First-principles data

[rev-vdW-DF2] orthorhombic SnO in Pca21, no. 29, +1.5% [100] uniaxial strain: hole effective mass (harmonic mean over directions) = 1.093 mₑ, 50th-percentile optical transition energy = 4.224 eV, elastic strain energy = 0.356 meV per atom, uniaxial stress (tension positive) = 0.612 GPa
[r²SCAN] cubic ordered RbMg0.5Cd0.5F3 in Fm-3m, no. 225 (remark: doubtful: two programs disagree under PBEsol): hole effective mass (harmonic mean over directions) = 8.559 mₑ
[r2SCAN+D3(BJ)] rhombohedral LaFCl2 in R3m, no. 160, under 4 GPa pressure: hole effective mass (harmonic mean over directions) = 0.908 mₑ
[PBEsol] orthorhombic ordered Mg0.4Hg0.4Zn0.2Se in Imm2, no. 44: hole effective mass (harmonic mean over directions) = 0.198 mₑ, G_VRH = 16.09 GPa, VRH Young's modulus = 43.74 GPa, Poisson's ratio (Hill) = 0.359, speed of sound (longitudinal, polycrystalline) = 3.583 km/s
[LDA] alpha-V2O5 in Pmmn, no. 59, applied [001]–[010] shear of +3%: hole effective mass (harmonic mean over directions) = 2.450 mₑ
[HSE06] Ir2Sn2SeS in Pc, -2.4% biaxial strain in the (010) plane (remark: doubtful): hole effective mass (harmonic mean over directions) = 0.333 mₑ
[rVV10] C4H7N3Te2 in P21/c (remark: doubtful: the gap is so narrow that the bands may be inverted): hole effective mass (harmonic mean over directions) = 0.459 mₑ
[r2SCAN+rVV10] tetragonal InNaSe2 in I-42d, no. 122: hole effective mass (harmonic mean over directions) = 0.554 mₑ
[PBEsol] In2PbZnCl6 in R-3: hole effective mass (harmonic mean over directions) = 1.797 mₑ
[PBEsol+U] cubic ordered Ba0.5Sr0.5Zr0.5Ti0.5O3 in F-43m, no. 216 (remark: doubtful): hole effective mass (harmonic mean over directions) = 1.191 mₑ
[WC] monoclinic AlScGa2O6 in C2/m, no. 12, same cell size and shape as Lu2ScAlO6: hole effective mass (harmonic mean over directions) = 0.811 mₑ
[r²SCAN] monoclinic CuSrBaAsO in Cm, no. 8: hole effective mass (harmonic mean over directions) = 0.367 mₑ
[PBEsol] orthorhombic Ga2Ca2O5 in Ima2, no. 46, biaxially strained by -2% in the (001) plane (remark: doubtful): hole effective mass (harmonic mean over directions) = 0.962 mₑ
[rev-vdW-DF2] 3R-Lu2CCl2 (remark: doubtful): hole effective mass (harmonic mean over directions) = 0.922 mₑ
[WC] monoclinic CaAuAgO2 in C2/c, no. 15: hole effective mass (harmonic mean over directions) = 0.871 mₑ
[TASK] triclinic C9H8ClNO3 in P-1, no. 2: hole effective mass (harmonic mean over directions) = 4.534 mₑ
[rVV10] C9H5N in P-1, +1.5% biaxial strain in the (001) plane, other dimensions held: hole effective mass (harmonic mean over directions) = 2.748 mₑ, elastic strain energy = 0.358 meV per atom, half-trace of the in-plane stress tensor (compression negative) = 0.324 GPa
[r²SCAN] monoclinic Zn3NaTlO4 in Cm, no. 8 (remark: doubtful): hole effective mass (harmonic mean over directions) = 1.594 mₑ
[vdW-DF] tetragonal NbF5 in P4/n, no. 85, under 6 GPa pressure (remark: doubtful): hole effective mass (harmonic mean over directions) = 5.759 mₑ
[MS-PBEl] orthorhombic HfO2 in Pbcn, no. 60, -0.75% [001] uniaxial strain (remark: doubtful): hole effective mass (harmonic mean over directions) = 3.055 mₑ
[GLLB-SC] cubic TlBiF6 in Fm-3m, no. 225, -1.2% [001] uniaxial strain (remark: doubtful: the differences between the cells may be largely numerical noise or rounding): hole effective mass (harmonic mean over directions) = 0.867 mₑ
[r²SCAN] K2Ca2SbBi in P4mm (remark: doubtful): hole effective mass (harmonic mean over directions) = 2.222 mₑ
[r²SCAN] hexagonal AgBa2LiP2 in P-6m2, no. 187: hole effective mass (harmonic mean over directions) = 0.179 mₑ, G_VRH = 33.55 GPa, VRH Young's modulus = 81.83 GPa, elastic stiffness c11 = 102.3 GPa, elastic stiffness c12 = 26.61 GPa
[LDA (VWN)] trigonal SrCu2Se2 in P-3m1, no. 164: hole effective mass (harmonic mean over directions) = 0.163 mₑ